Computed values

DFT-PBEsol run on CuSnBi [F-43m], Al substituting for Sn, 1 in 8 (remark: doubtful) finished: ΔE_sub = 0.0 eV
BEEF-vdW run on tysonite LaF3 [P-3c1], O_F (next to 6 F and 3 La), 1 in 54 (remark: doubtful: it includes the strain energy of another functional's geometry) finished: ΔE_sub = 3.9 eV
PET-OMat-S (machine-learned potential) run on Mo2V2Ge3Si5 [Amm2], Zr_V (next to 3 Ge and 7 Si), 1 in 6 finished: ΔE_sub = 0.3 eV
MACE-MPA-0 (machine-learned potential) run on Sn6Nb6Ca [P6/mmm], Bi_Sn (site 2 of 3), 1 in 18 finished: ΔE_sub = 0.7 eV
optPBE-vdW run on L12 SnPt3 [Pm-3m], Li_Sn, 1 in 8 finished: ΔE_sub = -0.3 eV
DFT (LDA) run on L12 Cu3Au, Ag_Cu, 1 in 24 (remark: doubtful: it includes the strain energy of another functional's geometry) finished: ΔE_sub = 0.3 eV
MACE-MPA-0 (machine-learned potential) run on beta-W-type InNb3, Al_In, 1 in 8 finished: ΔE_sub = -0.9 eV
DFT-PBEsol run on MgO [Fm-3m], As substituting for Mg, 1 in 27 (remark: doubtful) finished: ΔE_sub = 7.8 eV